{"compound": "CsI2Br (cesium diiodobromide)", "space_group": "Pnma, no. 62", "method": "r2SCAN+rVV10 and r2SCAN", "wavenumber ν̃ of the most intense IR line [cm^-1]": 166, "infrared intensity I_IR of the strongest IR-active phonon [km/mol]": 56.8, "total integrated IR intensity [km/mol]": 259, "highest polar LO phonon frequency [cm^-1]": 178}
{"compound": "Al6(BO3)5F3", "space_group": "P63/m, no. 176", "method": "r2SCAN", "wavenumber ν̃ of the most intense IR line [cm^-1]": 1316, "infrared intensity I_IR of the strongest IR-active phonon [km/mol]": 5601, "total integrated IR intensity [km/mol]": 23149, "highest polar LO phonon frequency [cm^-1]": 1446}
{"compound": "Ba5Bi2O10", "space_group": "Cc, no. 9", "method": "r2SCAN", "wavenumber ν̃ of the most intense IR line [cm^-1]": 250, "infrared intensity I_IR of the strongest IR-active phonon [km/mol]": 1196, "total integrated IR intensity [km/mol]": 10644, "highest polar LO phonon frequency [cm^-1]": 630}
{"compound": "anti-CdCl2-type dicesium oxide", "space_group": "R-3m, no. 166", "method": "r2SCAN+rVV10 and r2SCAN", "wavenumber ν̃ of the most intense IR line [cm^-1]": 172, "infrared intensity I_IR of the strongest IR-active phonon [km/mol]": 1035, "total integrated IR intensity [km/mol]": 1287, "highest polar LO phonon frequency [cm^-1]": 340}
{"compound": "Ba3Bi2(PO4)4", "space_group": "C2/c, no. 15", "method": "r2SCAN", "wavenumber ν̃ of the most intense IR line [cm^-1]": 879, "infrared intensity I_IR of the strongest IR-active phonon [km/mol]": 2210, "total integrated IR intensity [km/mol]": 17256, "highest polar LO phonon frequency [cm^-1]": 1183}
{"compound": "anorpiment (As2S3)", "space_group": "P-1", "method": "r2SCAN+rVV10 and r2SCAN", "wavenumber ν̃ of the most intense IR line [cm^-1]": 306, "infrared intensity I_IR of the strongest IR-active phonon [km/mol]": 390, "total integrated IR intensity [km/mol]": 1024, "highest polar LO phonon frequency [cm^-1]": 392}
{"compound": "Mg2InSbO6", "space_group": "R3, no. 146", "method": "r2SCAN", "wavenumber ν̃ of the most intense IR line [cm^-1]": 494, "infrared intensity I_IR of the strongest IR-active phonon [km/mol]": 1523, "total integrated IR intensity [km/mol]": 6648, "highest polar LO phonon frequency [cm^-1]": 729}
{"compound": "MgHfMoO6", "space_group": "P42nm", "method": "r2SCAN", "wavenumber ν̃ of the most intense IR line [cm^-1]": 263, "infrared intensity I_IR of the strongest IR-active phonon [km/mol]": 3365, "total integrated IR intensity [km/mol]": 14940, "highest polar LO phonon frequency [cm^-1]": 850}